Calculations on holes in the valence band of Ba2 Mg1 P2 (Ibam, #72) with r2SCAN + spin-orbit coupling (remark: The undoped crystal's own electrons and holes change the coefficient by 10 μV/K or more up to 10¹⁸ per cm³ at 900 K, and the second set's often at heavier doping and lower temperature too. Those values hang on the gap, and on giving electrons and holes the same relaxation time. r2SCAN usually makes a gap too narrow. HSE06 gives these bands a gap of 1.27 eV) yield a Seebeck coefficient at 600 K and a carrier concentration of 1e+18 cm⁻³ of 583 uV/K, a Seebeck coefficient at 600 K and a carrier concentration of 1e+19 cm⁻³ of 389 uV/K, a Seebeck coefficient at 600 K and a carrier concentration of 1e+20 cm⁻³ of 226 uV/K and a Seebeck coefficient at 600 K and a carrier concentration of 1e+21 cm⁻³ of 108 uV/K.